compound; case; method; remark; computed largest energy gap near the Fermi level [eV]; net spin magnetisation per cell [μB]; highest spin moment of any atom [μB]
GePdS3; Fe incorporated on the Pd sublattice (FePd) in a sheet, site fraction 1/4; HSE03; doubtful; 1.120; 2; 1.998